DFT results

amorphous In-Ga-Zn oxide (In:Ga:Zn = 2:1:1), O atom (bonded to 2 In, 1 Ga and 1 Zn; 3.29 Å from the defect) at interstitial H (charge +1; as a hydroxyl; nearest metals Zn at 2.4 Å, Ga at 2.5 Å, In at 2.7 Å, Zn at 2.8 Å and Ga at 3.1 Å)
functional: r2SCAN
remark: such values missed their lab check; a learned potential made the glass
C_Q (e²qQ/h) of ¹⁷O: 2.47 MHz
quadrupolar asymmetry parameter ηQ: 0.09

gaseous Ni(NH2)⁻, triplet, anion of: amidonickel
functional: r2SCAN-D4//ωB97X-D3(BJ)
remark: the singlet is spin-contaminated, so the true gap is probably about twice this; a ground state's spin is unsure
S–T gap E_singlet − E_triplet (without ZPVE): 0.20 eV

a free-standing (001) film of 6 cation layers cut from brookite (Pbca) TiO2, indexed on a 9.2 × 5.4 × 5.1 Å cell, with 7 H2O taken up on each face per 50 Å² cell
functional: LDA on r2SCAN+rVV10 geometries
remark: not checked against measurements; some molecules are loosely bound and turn easily; sensitive to the arrangement of H
absolute electrostatic potential energy difference between the vacuum regions on either side of the slab: 0.01 eV

polar orthorhombic ZrO2 with Ce substituting for 6.25% of the cations, (001) film at -1% biaxial strain, one quasi-random Zr30Ce2O64 cell, uniform polarization reversal with the polar and spacer layers swapping roles
functional: r2SCAN
remark: not checked against measurements
energy barrier for polarization reversal: 33.2 meV per formula unit
ΔE(reversed − initial), same dopant site occupancy: 0.0 meV per formula unit
half the switched polarization along c: 52.3 μC/cm2

hydroxylated α-Al2O3(0001), with 15.3 bridging OH per nm², surface Al atom (bonded to 5 O, and to F of the adsorbate; 1.3 Å below the adsorbate-free surface's top heavy atom) beside reacted PF5 (split into F4HOP (with OH from the slab, with no bond to the surface) and F (on Al)), coverage 0.73 per nm²
functional: r2SCAN ΔSCF on r2SCAN+rVV10 geometries
remark: its lab check passed, but had no case like this; other products may be lower
Al 2p3/2 core-level shift with respect to the substrate line: 0.53 eV
Al 2p3/2 XPS shift due to initial-state effects, measured from the substrate's own peak: 0.31 eV
ΔBE_final(Al 2p3/2) vs. substrate peak: 0.22 eV

gaseous Ni(EtCp)2
functional: r2SCAN-D4//ωB97X-D3(BJ)
remark: the singlet is spin-contaminated, so the true gap may be twice this
singlet–triplet gap (ES − ET): 33.1 kJ mol⁻¹

gaseous InH2Br, name: bromodihydridoindium
functional: ωB97M-V without VV10//ωB97X-D3(BJ)
net dipole moment: 2.58 D

wurtzite AlN with Mg on 25% of the cation sites and Ta on 12.5% of the cation sites, stress-free, one quasi-random Al30Mg12Ta6N48 cell, lowest unconstrained path found for polarization reversal in 48 formula units
functional: r2SCAN+rVV10
remark: not checked against measurements
energy barrier for polarization reversal: 59.8 meV per formula unit

SiCl2 adsorbed on the Mo(110) surface
functional: optB88-vdW//rev-vdW-DF2
remark: the same calculation in rev-vdW-DF2 missed its lab check on binding energies
Gibbs free energy change on adsorption (harmonic) at 200 °C and 10 Pa: -1.68 eV
Gibbs free energy change on adsorption (harmonic) at 300 °C and 10 Pa: -1.43 eV
Gibbs free energy change on adsorption (harmonic) at 400 °C and 10 Pa: -1.18 eV

reactant complex of the gas-phase oxidative addition Ru(cymene) + SiH2Cl2 → Ru(SiH2Cl)(cymene)Cl, triplet; cymene: p-cymene
functional: ωB97X-D3(BJ) (ωB97X-V for some structures)
entropy difference ΔS vs. free reactants (298 K, 1 bar): -158.2 J/(mol K)

amorphous mixed oxide of indium, gallium and zinc in the atomic proportions 2:2:1, O atom (bonded to 2 In, 1 Ga and 1 Zn; 3.24 Å from the defect) at interstitial H (charge +1; as a hydroxyl; nearest metals Ga at 2.3 Å, Zn at 2.5 Å, Zn at 2.9 Å, In at 3.0 Å and In at 3.1 Å)
functional: r2SCAN
remark: such values missed their lab check; a learned potential made the glass
C_Q (e²qQ/h) of ¹⁷O: 1.39 MHz
quadrupolar asymmetry parameter ηQ: 0.38

gaseous AlMe(NEt2), name: (diethylamido)(methyl)aluminium
functional: binary-encounter-Bethe (BEB) theory on Hartree-Fock orbitals with an ωB97M-V threshold
remark: not checked against measurements
Maxwell-averaged electron ionisation rate coefficient ⟨σv⟩ at Te = 2 eV: 1e-15 m³/s
Maxwell-averaged electron ionisation rate coefficient ⟨σv⟩ at Te = 3 eV: 5.8e-15 m³/s
Maxwell-averaged electron ionisation rate coefficient ⟨σv⟩ at Te = 5 eV: 3e-14 m³/s
Maxwell-averaged electron ionisation rate coefficient ⟨σv⟩ at Te = 10 eV: 1.4e-13 m³/s

dicobalt hexacarbonyl tert-butylacetylene adsorbed on amorphous SiO2 with 4.1 Si-CH3 per nm², coverage 0.69 per nm², intact
functional: r2SCAN+rVV10
remark: one small patch, and a learned potential made the glass
substrate deformation energy E_def,sub: 0.02 eV
adsorbate preparation energy: 0.01 eV
interaction energy (E_int) of the distorted fragments, adsorbate and surface: -0.72 eV
nonlocal dispersion contribution to the adsorption energy: -0.51 eV

N_O in an amorphous-Al2O3 stack between TaN(001) electrodes carrying 4.8×10¹⁴ additional O per cm², 2.1 Å from the electrode's outer plane at interface 1, at a site bonded to 2 Al + 1 Ta, 8.0×10¹³ per cm²
functional: HSE06
remark: one site in one model; not checked against measurements
E_f at the electrode's EF (N2 and O2 molecule references): 3.18 eV

amorphous In-Ga-Zn oxide (In:Ga:Zn = 3:1:1), O atom (bonded to 2 In and 1 Ga; 3.05 Å from the defect) at an O vacancy holding one H (charge +1; as H on metal; the missing O was bonded to 2 In and 1 Zn; nearest metals In at 1.9 Å, In at 2.2 Å, Zn at 3.0 Å, Ga at 3.2 Å and In at 3.7 Å)
functional: HSE06 on r2SCAN geometries
remark: such values missed their lab check; a learned potential made the glass; includes a lasting rearrangement of the glass
C_Q (e²qQ/h) of ¹⁷O: 4.32 MHz

scandium trialuminide [Pm-3m], freestanding 0.71 nm thick membrane with (111) surface orientation, made, 3 atomic layers, with 3.5 N atoms/nm² adsorbed in an ordered layer on the top face, 300 K, current along [10-1], by projection on atomic spheres
functional: r2SCAN
ballistic conductance fraction on the N adatoms: 3.9 %
fraction of the ballistic conductance carried by layer 1 from the top (Al/Sc): 25.6 %
fraction of the ballistic conductance carried by layer 2 from the top (Al/Sc): 35.6 %
fraction of the ballistic conductance carried by layer 3 from the top (Al/Sc): 34.9 %

YCu2Si2 [I4/mmm], r2SCAN structure
functional: PBEsol
specific Sharvin conductance, (001) plane: 0.501 ×10¹⁵ S/m²
specific Sharvin conductance, (100) plane: 0.471 ×10¹⁵ S/m²
specific Sharvin conductance, (110) plane: 0.448 ×10¹⁵ S/m²
specific Sharvin conductance, (101) plane: 0.478 ×10¹⁵ S/m²
specific Sharvin conductance, (111) plane: 0.453 ×10¹⁵ S/m²

Ir/Ir(111), single adatom at a B-type step with alternating Ir and Mg edge atoms
functional: transition-state theory on r2SCAN+rVV10
remark: this method missed its lab check on barriers; the adatom is metastable, as it's lower once it enters or rearranges the surface; the added element's arrangement is assumed
rate constant k(25 °C) per path for descent of the step by hopping: 3.1e-09 s⁻¹
rate constant k(100 °C) per path for descent of the step by hopping: 4.9e-05 s⁻¹
rate constant k(250 °C) per path for descent of the step by hopping: 3.0 s⁻¹
rate constant k(400 °C) per path for descent of the step by hopping: 1400 s⁻¹

bare Ru(0001), band of the B-F stretch of F bonded to B (one mode per cell) at the reacting site before the step F* + BF2* → BF3 (earlier: BF3 dissociates at its bond to F), 1.0 nm² cell
functional: PBEsol
remark: not checked against measurements
surface-normal component of the infrared intensity per cell: 100 km/mol

wurtzite AlN [P63mc], P on N's site, charge +3, spin 1/2, about C1 symmetry, nucleus: Al with 3 N at 1.82 to 1.87 Å and 1 P at 2.22 Å, 2.22 Å from the atom with the most spin
functional: r2SCAN on HSE06 geometries
remark: a lower, rearranged state exists; the isotropic part lacks core polarization
²⁷Al isotropic hyperfine coupling constant: -15.1 MHz
b(²⁷Al) = (A∥ − A_iso)/2: -0.35 MHz

abstraction reaction ScCl3 + CH3 → ScCl2 + CH3Cl in the gas phase
functional: CCSD(T)//ωB97X-D3(BJ)
remark: the same calculation in ωB97M-V missed its lab check on transition metals' reaction enthalpies
H(products) − H(reactants) at 298 K: 170.2 kJ mol⁻¹

bare (100) surface of TiN, ordered monolayer of the thiol C11H24S (R-SH → RS* + ½ H2, R = undecyl), 4.48 molecules per nm², 2 per cell
functional: rev-vdW-DF2
remark: this kind of calculation missed its lab check; such tilts were far too large
average tail tilt angle from the surface normal: 40.5 °

C substituting for one Co atom at a depth of 4.1 Å in Al/Co-terminated CoAl(110), C relaxes off the site
functional: r2SCAN+rVV10 on rescaled rev-vdW-DF2 geometries
remark: the same calculation in rev-vdW-DF2 missed its lab check on pure metals; the slab may have a lower magnetic state
substitutional defect formation energy E_f (μ_C from gas-phase CH4 minus 2 H2, μ_Co from the ferromagnetic elemental solid): 5.77 eV

electron-induced dipolar dissociation of gaseous InBr2 into Br⁻ and InBr⁺
functional: r2SCAN-D4//ωB97X-D3(BJ)
remark: not checked against measurements
thermochemical threshold Eth(0 K): 7.50 eV

a-Ga-Zn-O (cation ratio Ga:Zn = 1:5), Zn atom (neighbours O at 1.94, 1.96, 1.99 and 2.11 Å; nearest metal Zn at 2.89 Å; 3.43 Å from the defect) at interstitial H (charge 0; as H on metal; nearest metals Zn at 1.7 Å, Zn at 1.7 Å, Ga at 2.9 Å, Zn at 3.0 Å and Zn at 3.1 Å)
functional: HSE06 on r2SCAN geometries
remark: a learned potential made the glass; the structure isn't a minimum in HSE06; the isotropic part lacks core polarization; this form is never the stable one in HSE06
A_iso(⁶⁷Zn): -9.8 MHz
⁶⁷Zn hyperfine coupling Axx (smallest-magnitude principal value): -8.8 MHz
⁶⁷Zn hyperfine tensor eigenvalue of second-largest magnitude: -9.4 MHz
largest-magnitude ⁶⁷Zn A-tensor principal component: -11.1 MHz

polar o-ZrO2 with 3.12% of the cations replaced by Mg and 1.56% of the O sites left vacant as compensation, (001) film at -3% biaxial strain, one quasi-random Zr31MgO63 cell
functional: HSE06 on r2SCAN+rVV10 geometries
remark: not checked against measurements
calculated electronic band gap (counting any defect levels): 5.18 eV

adsorbed iridium cluster of 4 atoms on single-layer MoSe2, lowest form found, unreacted with the surface
functional: rev-vdW-DF2
remark: the same calculation in r2SCAN+rVV10 missed its lab check; rests on an intact structure that is metastable against reacting with the surface
per-atom dissociation energy of the supported cluster into isolated adatoms: 1.35 eV
reaction energy for cluster(N) → cluster(N−1) + isolated adatom, all adsorbed: 2.16 eV
reaction energy for dissociation into adsorbed fragments of 2 and 2 atoms: 3.79 eV

hydrolytic cleavage of the silicon–carbon bond in Si(OH)3-CH2CH2SiH3 (a molecular model for SiC or SiCO) by liquid water, 3 further explicit waters, in pure water, direct path with no adduct
functional: ωB97M-V/C-PCM//B3LYP-D4
remark: this method missed its lab check
Gibbs free energy barrier at 25 °C (largest rise from the reactants or any preceding minimum): 207.4 kJ mol⁻¹
per-bond log10 TST rate (rate in s⁻¹) in water alone at T = 25 °C: -23.6

hydroxylated monoclinic HfO2(-111) with 2.3 terminal and 2.3 bridging OH/nm², reaction O-H* + Si(OEt)4 → O-Si(OEt)3* + EtOH (first ligand exchange), 1.31 nm² cell
functional: r2SCAN+rVV10
d(H–O) at the TS (bond formed): 1.15 Å
d(Si–O) at the TS (bond formed): 1.78 Å
TS bond length of the O–H bond that is cleaved: 1.29 Å
TS bond length of the Si–O bond that is cleaved: 2.02 Å
lower-bound estimate of the transition structure's imaginary frequency: 352 cm^-1

electron-induced dipolar dissociation of gaseous ZnF2 into F⁻ and ZnF⁺
functional: PBE0-D3(BJ)//ωB97X-D3(BJ)
remark: not checked against measurements
thermochemical threshold Eth(0 K): 11.24 eV

[SnCl(OH)(H2O)2]⁰(aq), seesaw, singlet
functional: ωB97M-V/SMD//B3LYP-D4 with no outer waters
Wiberg index for the tin–chlorine bond: 0.67
tin–hydroxo Wiberg bond order (WBO): 0.63
minimum tin–water Wiberg bond index: 0.19
maximum Sn–OH₂ Wiberg bond index: 0.20

gaseous Co(CO)2(NO)(N2), name: dicarbonyl(dinitrogen)(nitrosyl)cobalt
functional: ωB97M-V//ωB97X-D3(BJ)
remark: spin-contaminated
vertical ionization potential: 7.85 eV